First-principles data

## pristine Ru(0001), ordered monolayer of the amine C18H39N (R-NH2 → RNH2*, R = octadecyl), surface density 3.97 molecules per nm², 1 in each cell
rev-vdW-DF2 results
remark: not checked against measurements
per-molecule reaction energy ΔE_r (from the uncoated surface and gaseous reactant, ΔE_r < 0 favorable): -2.60 eV
reaction energy per unit area relative to the uncoated surface and gas-phase molecules (negative = favorable): -10.3 eV/nm²
surface work function prior to functionalisation: 5.39 eV

## zinc-blende ZnS, Zn-site Au, total magnetic moment 2 μB for q = +1 and 1 μB for q = 0
HSE06 + one-dimensional multiphonon theory results
remark: from an extrapolated curve; such values missed their lab check badly, and real capture can be far faster
σ_p (direct multiphonon, 300 K, q = 0): 2.7e-14 cm²
σ_p (direct multiphonon, 150 K, q = 0): 4.4e-14 cm²
σ_p (direct multiphonon, 450 K, q = 0): 1.9e-14 cm²
hole capture coefficient C_p at 300 K by direct multiphonon capture, initial charge state 0: 3.1e-07 cm³/s
local Arrhenius activation energy of the cross-section for capturing a hole at charge 0, near 300 K: -0.02 eV

## amorphous In-Ga oxide (In:Ga = 1:2), O atom (neighbours Ga at 1.83 Å (which has 4 O), Ga at 1.89 Å (4 O), Ga at 1.99 Å (5 O); 2.67 Å from the defect) at interstitial H (charge -1; as H on metal; nearest metals In at 1.8 Å, Ga at 1.9 Å, Ga at 2.6 Å, In at 2.7 Å and Ga at 3.2 Å)
HSE06 on r2SCAN geometries results
remark: such values missed their lab check; a learned potential made the glass; usually not the lowest form at this charge
¹⁷O NMR quadrupolar coupling parameter C_Q: 6.38 MHz
EFG asymmetry parameter η: 0.34

## m-HfO2(-111) surface with mixed hydroxylation, 2.3 bridging and 2.3 terminal OH per nm², reaction O-Hf(NEtMe)3* + O → O-HfO(NEtMe)2* + NEtMe (ligand's substitution by a radical; following O-H* + Hf(NEtMe)4 → O-Hf(NEtMe)3* + HNEtMe; the grafted Hf is bonded to two O of the surface), 1.31 nm² surface cell
r2SCAN+rVV10 results
ZPE(separated products) − ZPE(separated reactants): -0.05 eV

## H/Si(110) at a coverage of one H on every top-layer Si atom, etch step (*Si)(*SiH)2Si• + CCl4(g) → (*Si)(*SiH)2SiCl + CCl3(g) (the dangling bond taking Cl from CCl4), 1.25 nm² surface cell
HSE06-D3(BJ)//r2SCAN+rVV10 with a ωB97M-V cluster correction results
remark: not checked against measurements
adsorption energy ΔE_ads of the unreacted species (more negative = more strongly bound): -0.40 eV
energy of reaction for infinitely separated reactants and products: -1.37 eV
energy of reaction from infinitely separated reactants to surface-bound products prior to desorption: -1.70 eV
E_des of the gaseous product: 0.33 eV

## reactant complex (RC) of the oxidative addition Rh(CH2CHCH2)(CO)(g) + N2H4(g) → Rh(CH2CHCH2)(NH2)2(CO)(g), multiplicity: singlet
PW6B95-D3(BJ)//ωB97X-D3(BJ) results
remark: not checked against measurements
enthalpy relative to the separated reactants at 298 K: -112.0 kJ/mol

## (100)-oriented Si0.5Ge0.5 with a 2×1 surface whose dimer atoms each carry one H, etch step (*Ge)(*Si)(*SiH)Ge(OH) + H2O(g) + H2O(g) → (*Ge)(*Si)Ge(OH)2 + *SiH2 + H2O(g) (H2O breaking the Ge-Si dimer bond, with a second H2O as the proton's relay), bond cleavage at the Ge initially bound to O (1.81 Å), Si (2.40 Å), Si (2.48 Å) and Ge (2.45 Å), the broken bond being 2.48 Å long, 1.22 nm² cell
r2SCAN+rVV10 results
remark: one random arrangement of the alloy; the saddle covers only part of the step
Ge-O distance at the transition state (a bond that the reaction forms): 1.93 Å
O-H distance at the transition state (a bond that the reaction forms): 1.27 Å
Si-H distance at the transition state (a bond that the reaction forms): 2.10 Å
transition-state O-H bond length, shorter of the two bonds broken: 1.05 Å
O-H bond length at the saddle point, longer of two broken bonds: 1.14 Å
scissile Ge–Si bond length in the transition structure: 4.12 Å

## gaseous S(NMe2)2, name: bis(dimethylamido)sulfur
r2SCAN-D4//ωB97X-D3(BJ) results
remark: not checked against measurements
VIE: 7.74 eV
adiabatic ionisation potential (AIP): 6.99 eV

## a 6-atom Sb cluster on bare TiC(100), lowest form found, unreacted with the surface
PBEsol results
remark: the same calculation in r2SCAN+rVV10 missed its lab check; a larger cell may hold a lower, longer shape
energy released per atom when isolated adatoms aggregate into the cluster (positive if exothermic): 0.52 eV
binding energy of one atom to the rest of the adsorbed cluster, relative to an isolated adatom (positive if bound): 0.49 eV
per-atom atomisation energy of the adsorbed cluster into gas-phase atoms, leaving the clean slab: 3.56 eV
reaction energy for dissociation into adsorbed fragments of 4 and 2 atoms: -0.17 eV
reaction energy for dissociation into adsorbed fragments of 3 and 3 atoms: 0.13 eV

## the reaction SiH3CH3* → CH3* + SiH3* on Ni/Si-terminated NiSi(111) precovered with 1.9 dmap per nm², 1.54 nm² cell, dmap: 1-dimethylamino-2-propoxide
optB88-vdW//rev-vdW-DF2 results
remark: the same calculation in rev-vdW-DF2 missed its lab check on clean surfaces' barriers; the layer has a lower arrangement that the search missed; a lower path, on which other bonds change too, may exist
reverse activation barrier from the separately adsorbed products: 3.07 eV
E_a,app (from the gas-phase reactant): 1.47 eV

## O interface diffusion at the Ru(0001) ∥ TiN(111) CSL interface (N termination), 16:13 coincidence cell, rotation angle 13.9°, TiN strained by 0.3% and 0.3%
PBEsol results
remark: the same calculation in r2SCAN missed its lab check; an idealized interface; some host atoms leave their sites in the lowest form
interstitial O migration energy along [2-1-10]: 2.18 eV
interstitial O migration energy along [01-10]: 2.18 eV

## bare tetragonal SrTiO3(001), SrO-ended, ordered monolayer of the sulfonic acid C18H38O3S (R-SO3H → RSO3* + H*, R = octadecyl, H* on a surface anion), surface density 2.2 molecules per nm², 2 in each cell
rev-vdW-DF2 results
no. of gauche bonds in tails: 0 per cell
average number of bonds formed with the substrate: 4 per molecule
mean O_ads–Sr_surf bond length: 2.74 Å

## bare Cu2O(111) surface, N atom (in C8H21N2Si; bonded to H, C and Si, and to Cu of the surface) of reacted SiH2(NHtBu)2 (split into C8H21N2Si (on Cu and O) and OH (with O from the slab, with no bond to the surface)), surface concentration Γ = 0.81 nm⁻²
HSE06 ΔSCF on r2SCAN+rVV10 geometries results
remark: not checked against measurements; another termination may be more stable; the surface is metastable, as it has a lower form; includes a rearrangement of the slab; other products may be lower
core-level N 1s binding-energy shift (relative to N bonded to H, C and Si in gaseous SiH2(NHtBu)2): 1.10 eV

## In-Ga-Zn oxide (amorphous, 1:3:6 metal atomic ratio), In atom (bonded to 5 O; 2.45 Å from the defect) at an O vacancy (charge +2; the missing O was bonded to 1 In and 3 Zn; nearest metals Zn at 2.0 Å, Zn at 2.0 Å, In at 2.4 Å, Zn at 2.5 Å and Zn at 2.9 Å)
LAK on r2SCAN geometries results
remark: such values missed their lab check, which had only other elements; a learned potential made the glass
¹¹⁵In NQCC (C_Q): -186 MHz

## amorphous In-Ga-Zn oxide (In:Ga:Zn = 3:1:2), O atom (neighbours Ga at 1.83 Å (which has 4 O), Ga at 1.96 Å (4 O), In at 2.16 Å (4 O); 2.37 Å from the defect) at interstitial H (charge -1; as H on metal; nearest metals Ga at 1.7 Å, In at 1.9 Å, In at 2.3 Å, Zn at 3.2 Å and Ga at 3.5 Å)
r²SCAN results
remark: such values missed their lab check; a learned potential made the glass; usually not the lowest form at this charge
¹⁷O NMR quadrupolar coupling parameter C_Q: 4.58 MHz
EFG asymmetry parameter η: 0.34

## In-Ga-Zn oxide (amorphous, 4:2:3 metal atomic ratio), O atom (neighbours Zn at 1.90 Å (which has 4 O), Zn at 1.95 Å (4 O), In at 2.20 Å (5 O), In at 2.32 Å (6 O); 2.52 Å from the defect) at an O vacancy with one H 3.4 Å away (charge -1; as H on metal; the missing O was bonded to 1 In, 1 Ga and 2 Zn; the metals nearest to the vacant site are In at 1.4 Å, In at 2.1 Å, In at 2.1 Å, Zn at 3.0 Å and Ga at 3.4 Å)
HSE06 ΔSCF on r2SCAN geometries results
remark: not checked against measurements; a learned potential made the glass; metals trap two of the electrons, and in HSE06 such forms are almost never as stable as charge +1; without the cell's charged background, about 0.2 eV higher per unit of positive charge
O 1s core-level shift (CLS) from the mean O binding energy in the pristine film: -0.69 eV